Computed values

crystal; system; functional; remark; result
amorphous oxide with a metal composition of In:Ga:Zn = 2:1:3; "Zn atom (bonded to 4 O; to 5 O without the defect; 2.50 Å from the defect) at an O vacancy holding one H (charge -1; as H on metal; the missing O was bonded to 1 Ga and 3 Zn; nearest metals Ga at 1.8 Å, Zn at 1.9 Å, Zn at 2.5 Å, Zn at 2.9 Å and Zn at 3.3 Å)"; LAK on r2SCAN geometries; "such values missed their lab check; a learned potential made the glass; it may ionize in a larger cell; metals trap two of the electrons, and in HSE06 such forms are almost never as stable as charge +1"; ⁶⁷Zn quadrupolar coupling constant C_Q -16.7 MHz
amorphous In-Ga-Zn oxide (In:Ga:Zn = 1:3:2); "Zn atom (bonded to 5 O; 3.84 Å from the defect) at an O vacancy holding one H (charge +1; as H on metal; the missing O was bonded to 2 Ga and 2 Zn; nearest metals Zn at 1.7 Å, Ga at 1.9 Å, Ga at 2.3 Å, Zn at 2.4 Å and Ga at 3.4 Å)"; HSE06 on r2SCAN geometries; "such values missed their lab check; a learned potential made the glass"; ⁶⁷Zn quadrupolar coupling constant C_Q -9.4 MHz
a-InZnO (In:Zn = 1:1); "Zn atom (bonded to 4 O; 2.74 Å from the defect) at an O vacancy (charge +2; the missing O was bonded to 2 In and 2 Zn; nearest metals In at 2.4 Å, In at 2.7 Å, Zn at 2.7 Å, Zn at 2.7 Å and Zn at 2.7 Å)"; HSE06 on r2SCAN geometries; "such values missed their lab check; a learned potential made the glass"; ⁶⁷Zn quadrupolar coupling constant C_Q 25.1 MHz
amorphous oxide with a metal composition of In:Ga:Zn = 1:3:6; Zn atom (bonded to 4 O at 1.91 to 2.07 Å), pristine, quenched model 6; HSE06 on r2SCAN geometries; "such values missed their lab check; a learned potential made the glass"; ⁶⁷Zn quadrupolar coupling constant C_Q 30.9 MHz
a-InZnO (In:Zn = 1:2); "Zn atom (bonded to 4 O; 3.42 Å from the defect) at an O vacancy (charge +2; the missing O was bonded to 4 Zn; nearest metals Zn at 2.0 Å, Zn at 2.4 Å, Zn at 2.8 Å, Zn at 2.8 Å and Zn at 3.1 Å)"; LAK on r2SCAN geometries; "such values missed their lab check; a learned potential made the glass; includes a lasting rearrangement of the glass"; ⁶⁷Zn quadrupolar coupling constant C_Q 17.7 MHz
a-InZnO (In:Zn = 2:1); "Zn atom (bonded to 4 O; 3.77 Å from the defect) at an O vacancy holding one H (charge +1; as H on metal; the missing O was bonded to 4 In; nearest metals In at 2.1 Å, In at 2.2 Å, In at 2.4 Å, In at 2.8 Å and Zn at 3.7 Å)"; LAK on r2SCAN geometries; "such values missed their lab check; a learned potential made the glass; the structure isn't a minimum in HSE06"; ⁶⁷Zn quadrupolar coupling constant C_Q 18.4 MHz
a-GaZnO (Ga:Zn = 1:2); "Zn atom (bonded to 4 O; 3.95 Å from the defect) at an O vacancy with one H 2.8 Å away (charge -1; as H on metal; the missing O was bonded to 3 Ga; the metals nearest to the vacant site are Ga at 1.5 Å, Ga at 1.6 Å, Ga at 2.5 Å, Zn at 3.3 Å and Zn at 3.7 Å)"; LAK on r2SCAN geometries; "such values missed their lab check; a learned potential made the glass; metals trap two of the electrons, and in HSE06 such forms are almost never as stable as charge +1"; ⁶⁷Zn quadrupolar coupling constant C_Q 29.4 MHz
amorphous Ga-Zn oxide (Ga:Zn = 1:5); Zn atom (bonded to 4 O at 1.96 to 2.02 Å), defect-free, quenched sample 7; HSE06 on r2SCAN geometries; "such values missed their lab check; a learned potential made the glass"; ⁶⁷Zn quadrupolar coupling constant C_Q 28.6 MHz
a-InZnO (In:Zn = 1:5); Zn atom (bonded to 4 O at 1.96 to 2.05 Å), pristine, quenched model 4; r²SCAN; "such values missed their lab check; a learned potential made the glass"; "⁶⁷Zn quadrupolar coupling constant C_Q -16.8 MHz; asymmetry parameter of the nuclear quadrupole interaction 0.79"
amorphous oxide with a metal composition of In:Ga:Zn = 1:1:2; "Zn atom (bonded to 4 O and 1 H; to 4 O without the defect; 1.85 Å from the defect) at an O vacancy holding two H (charge 0; as two H on metals; the missing O was bonded to 1 Ga and 2 Zn; nearest metals Ga at 1.9 Å, Zn at 1.9 Å, Zn at 2.1 Å, Zn at 3.1 Å and Ga at 3.3 Å)"; HSE06 on r2SCAN geometries; "such values missed their lab check; a learned potential made the glass"; ⁶⁷Zn quadrupolar coupling constant C_Q 12.0 MHz
a-GaZnO (Ga:Zn = 1:1); "Zn atom (neighbours O at 1.90, 1.97 and 2.05 Å; H at 1.65 Å; nearest metal Zn at 2.99 Å; 1.65 Å from the defect) at interstitial H (charge -1; as H on metal; nearest metals Zn at 1.6 Å, Zn at 1.8 Å, Ga at 2.8 Å, Zn at 2.9 Å and Zn at 2.9 Å)"; LAK on r2SCAN geometries; "such values missed their lab check; a learned potential made the glass; usually not the lowest form at this charge"; "⁶⁷Zn quadrupolar coupling constant C_Q 15.1 MHz; asymmetry parameter of the nuclear quadrupole interaction 0.59"
amorphous oxide with a metal composition of In:Ga:Zn = 5:1:6; "Zn atom (bonded to 4 O; 3.09 Å from the defect) at an O vacancy (charge +2; the missing O was bonded to 2 In and 2 Zn; nearest metals Zn at 2.1 Å, In at 2.2 Å, In at 2.6 Å, Zn at 2.8 Å and Zn at 3.1 Å)"; r²SCAN; "such values missed their lab check; a learned potential made the glass"; "⁶⁷Zn quadrupolar coupling constant C_Q 12.7 MHz; asymmetry parameter of the nuclear quadrupole interaction 0.69"
amorphous In-Zn oxide (In:Zn = 1:3); "Zn atom (with a share of the trapped electrons; neighbours O at 1.97, 2.19 and 2.20 Å; nearest metal Zn at 2.45 Å; 2.84 Å from the defect) at interstitial H (charge -1; as a hydroxyl; nearest metals Zn at 2.5 Å, Zn at 2.6 Å, Zn at 2.7 Å, Zn at 2.7 Å and Zn at 2.8 Å)"; LAK on r2SCAN geometries; "such values missed their lab check; a learned potential made the glass; it may ionize in a larger cell; metals trap two of the electrons, and in HSE06 such forms are almost never as stable as charge +1; includes a lasting rearrangement of the glass"; "⁶⁷Zn quadrupolar coupling constant C_Q -31.2 MHz; asymmetry parameter of the nuclear quadrupole interaction 0.40"
amorphous Ga-Zn oxide (Ga:Zn = 5:1); "Zn atom (bonded to 4 O; 3.08 Å from the defect) at an O vacancy (charge 0; the missing O was bonded to 3 Ga; nearest metals Ga at 1.4 Å, Ga at 1.6 Å, Ga at 2.0 Å, Ga at 2.8 Å and Zn at 3.1 Å)"; HSE06 on r2SCAN geometries; "such values missed their lab check; a learned potential made the glass"; ⁶⁷Zn quadrupolar coupling constant C_Q -26.9 MHz
amorphous oxide with a metal composition of In:Ga:Zn = 5:1:3; Zn atom (bonded to 5 O at 2.01 to 2.27 Å), pristine, quenched model 6; HSE06 on r2SCAN geometries; "such values missed their lab check; a learned potential made the glass"; ⁶⁷Zn quadrupolar coupling constant C_Q 11.5 MHz
amorphous InGaZnO4 of low density (5.53 g/cm³); "Zn atom (bonded to 4 O; 3.26 Å from the defect) at an O vacancy (charge +2; the missing O was bonded to 1 In, 1 Ga and 2 Zn; nearest metals Zn at 1.5 Å, Ga at 2.3 Å, In at 2.4 Å, Ga at 3.2 Å and Zn at 3.3 Å)"; HSE06 on r2SCAN geometries; "such values missed their lab check; a learned potential made the glass; the sign means little, as η is near 1"; ⁶⁷Zn quadrupolar coupling constant C_Q 17.3 MHz
amorphous Ga-Zn oxide (Ga:Zn = 2:1); Zn atom (bonded to 4 O at 1.92 to 2.05 Å), defect-free, quenched sample 8; HSE06 on r2SCAN geometries; "such values missed their lab check; a learned potential made the glass"; ⁶⁷Zn quadrupolar coupling constant C_Q 24.6 MHz
amorphous oxide with a metal composition of In:Ga:Zn = 1:1:4; Zn atom (bonded to 4 O at 1.93 to 1.98 Å), pristine, quenched model 6; HSE06 on r2SCAN geometries; "such values missed their lab check; a learned potential made the glass"; ⁶⁷Zn quadrupolar coupling constant C_Q 11.7 MHz
amorphous oxide with a metal composition of In:Ga:Zn = 3:1:1; "Zn atom (bonded to 4 O; 2.61 Å from the defect) at interstitial H (charge +1; as a hydroxyl; nearest metals In at 2.5 Å, Ga at 2.6 Å, Zn at 2.6 Å, In at 2.6 Å and In at 2.7 Å)"; HSE06 on r2SCAN geometries; "such values missed their lab check; a learned potential made the glass"; ⁶⁷Zn quadrupolar coupling constant C_Q 25.9 MHz